{"compound": "cobalt on Sc sites in the Al3Sc(111) / Ta-terminated WC-type TaN(0001) coincidence interface", "system": "most favorable segregation site, 1 solute per 0.87 nm², supercell with 1:4 surface cells, rotation angle 0°, in-plane strains in TaN of -1.6% and -1.6%", "method": "r2SCAN", "remark": "an idealized interface, with no sites tried inside the TaN", "shortest Co–Al interatomic distance involving the solute [Å]": 2.62, "shortest Co–Ta interatomic distance involving the solute [Å]": 3.13, "Bader charge of the cobalt solute [e]": -0.91, "Hirshfeld magnetic moment on the Co solute atom [μ_B]": 1.22, "Voronoi volume of the Co solute [Å³]": 16.0}